DFT results

- amorphous oxide with a metal composition of In:Ga:Zn = 1:2:1, Ga atom (with a share of the trapped electrons; neighbours O at 1.90, 1.90 and 1.91 Å; nearest metal In at 2.68 Å; 1.75 Å from the defect) at an O vacancy holding one H (charge -1; as H on metal; the missing O was bonded to 1 In and 2 Ga; nearest metals In at 1.6 Å, Ga at 1.7 Å, Ga at 2.0 Å, Zn at 3.4 Å and In at 3.8 Å): r2SCAN ΔSCF (remark: not checked against measurements; a learned potential made the glass; metals trap two of the electrons, and in HSE06 such forms are almost never as stable as charge +1; without the cell's charged background, about 0.2 eV higher per unit of positive charge) Ga 2p core-level shift (CLS) from the mean Ga binding energy in the pristine film -0.50 eV